When an N dangling bond (backed by two Al and one Ga) with Se in place of the N near the interface of SiO2 on the polar faces of Al0.25Ga0.75N (1.0 Å into the Al0.25Ga0.75N from interface 2, the N face, (000-1), of Al0.25Ga0.75N against SiO2) is calculated with HSE06 (remark: one site in one model), the total spin magnetic moment (q = 0) is 0.00 Bohr magnetons, the nearest-neighbor distance of the Se atom, to Ga, charge state 0 is 2.319 Å and the IAO charge on the selenium atom (q = 0) is -0.11 e.
We ran PBEsol ΔSCF on r2SCAN+rVV10 geometries on an O atom (in CHO2; bonded to C, and to La of the surface; accepting an H bond from O) of the adsorbed product of the step OH* + HCOOH → O2CH* + H2O on hydroxylated hexagonal La2O3(0001), with 10.0 OH per nm² (coverage 0.83 per nm²) (remark: its lab check passed, but had no case like this; one of several forms of this termination; the surface is metastable, as it has a lower form; the substrate's O line converged slowly; the product may have lower forms; a little less sure, as it converged slowly) and found that its O 1s core-level shift with respect to the substrate line is 3.60 eV.
When EtOH adsorbed on GaN(10-10), with one OH on each top Ga and one H on each top N (coverage 1.01 per nm², intact) is calculated with rev-vdW-DF2//r2SCAN+rVV10 (remark: not checked against measurements), the ΔE_ads (negative means binding) is -0.73 eV.
We ran PBEsol ΔSCF on r2SCAN geometries on interstitial Fe in 4H-SiC in P63mc (4H polytype, charge -2, atom: C with 4 Si at 1.78 to 1.95 Å and 1 Fe at 2.03 Å, 2.0 Å from the defect) (remark: such values missed their lab check) and found that its ΔE_B(C 1s) relative to the same site in the perfect lattice is -0.89 eV and its C 1s BE shift referenced to the mean over C sites in the pristine host is -0.91 eV.
We ran LAK ΔSCF on r2SCAN geometries on an O atom (neighbours Ga at 1.79 Å (which has 4 O), In at 2.00 Å (4 O); 2.5 Å from the defect) at an O vacancy (charge +2; the missing O was bonded to 4 Ga; nearest metals Ga at 2.2 Å, Ga at 2.3 Å, Ga at 3.1 Å, Ga at 3.1 Å and Ga at 3.1 Å) in amorphous In-Ga-O with In:Ga = 1:5 (remark: not checked against measurements; a learned potential made the glass; includes a lasting rearrangement of the glass; without the cell's charged background, about 0.2 eV higher per unit of positive charge) and found that its ΔBE(O 1s) relative to the O mean in the defect-free film is -0.98 eV.
When originally bare ZrN(100) in which 4.8 N per nm² were replaced by 2 O apiece (0.84 nm² supercell) is calculated with rev-vdW-DF2//r2SCAN+rVV10 (remark: a rebuilt layer, which a real surface needn't reach), the surface work function is 3.72 eV and the Δφ vs. the unmodified surface is 1.00 eV.
We ran RPBE on rescaled rev-vdW-DF2 geometries on the vicinal Ir(211) surface covered by a layer of atomic O (5.5 × 10¹⁴ O atoms/cm²) (remark: the same calculation in rev-vdW-DF2 missed its lab check on pure metals) and found that its reaction energy per O atom for H2O(g) → O* + H2(g), negative if exothermic is 0.58 eV.
We ran r2SCAN+rVV10 on TiO2:Be,W (rutile, 1 Be_Ti + 1 W_Ti in 16 f.u.) (most stable of the configurations tested, unstressed, P1 space group) (remark: not checked against measurements; the rutile cell is partly reconstructed; the rutile cell can't hold a distortion that may lower it) and found that its ECN of W is 5.3, its Δr_max(W) from the ideal site is 0.20 Å, its ⟨Be–X⟩ bond length is 1.640 Å, its min. Be bond length is 1.594 Å, its ECN of Be is 3.8 and its Δr_max(Be) from the ideal site is 1.56 Å.
When Ge(100)(2×1)-H (one H atop each dimer atom) with 4.7 F per nm² substituted for H (1.28 nm² supercell) is calculated with RPBE//r2SCAN+rVV10 (remark: r2SCAN+rVV10 missed its lab check on level shifts), the shift of the vacuum level from the unmodified surface, relative to the potential deep in the slab is 1.69 eV.
We ran PBEsol on r2SCAN geometries on an Ta atom inserted into amorphous Si3N4 (Fermi level in the centre of the gap) (remark: not checked against measurements; a learned potential made the glass; the guest binds to a flaw of the glass in some cells) and found that its ground-state charge state is 1 e.
When an excess bromine atom in a-Ta2N (in one cell, at the highest saddle of the easiest endless path, with nearby atoms Ta 2.47, Ta 2.51, Ta 2.52, Ta 2.56, Ta 2.58, Ta 2.76 Å away, without zero-point energy) is calculated with RPBE on rescaled r2SCAN geometries (remark: not checked against measurements; for H in metallic glasses such barriers are mostly above the measured ones; a learned potential made the glass), the E_a,perm (per atom, vs. Br2 gas) is 4.47 eV.
When Zr-site Pd in monoclinic zirconia in P21/c (total magnetic moment 0 μB for q = 0 and 1 μB for q = -1) is calculated with r2SCAN + one-dimensional multiphonon theory with HSE06 coupling (remark: the host also self-traps holes; other routes probably dominate; such values missed their lab check badly, and real capture can be far faster), the hole capture cross section by direct multiphonon emission at 300 K for the defect in charge state -1 is 7.4e-18 cm².
We ran HSE06 on H interstitial near the Ge(001) interface with SiO2 (bonded to 2 Ge (charge +1) or 1 Ge (charge -1), 7.2 Å into Ge from interface 2) (remark: one site in one model; this method missed its lab check) and found that its disproportionation energy U_eff for 2 D^q → D^(q+1) + D^(q−1), q = 0 is -0.20 eV.
When a C atom (bonded to H, C and N, and to Ta of the surface; one of 2 alike) of intact adsorbed pyrrole on bare cubic TaN(100), distorted (coverage 0.65 per nm²) is calculated with r2SCAN on r2SCAN+rVV10 geometries (remark: the thin slab distorts; the surface is metastable, as it has a lower form), the ground-state Bader charge of C is -0.04 e, the QTAIM charge of C in the presence of the core hole, including the hole's charge is -0.83 e, the adsorbate Bader electron gain in the core-hole state (overstates charge transfer) is 0.60 and the initial-state ΔBE(C 1s) range across like atoms (max − min) is 0.06 eV.
We ran HISS on Si-site Ti next to Si-site C in beta-silicon nitride (spin magnetic moments of 0 and 1 μB in charge states 0 and -1, respectively, metastable in charge state 0) and found that its ΔQ in the one-dimensional configuration coordinate diagram (0/-1) is 0.96 amu^½ Å and its peak atomic displacement for the 0/-1 charge-state pair is 0.08 Å.
When Mg on Hf's site next to Ti on Hf's site in monoclinic HfO2 in P21/c (net spin 0 μB at charge 0 and 1 μB at charge -1, in a metastable form at charge -1) is calculated with r2SCAN (remark: one charge is never the lowest (negative U); such values missed their lab check), the reorganization energy in charge state -1, from the optimized geometry of charge state 0 is 3.15 eV.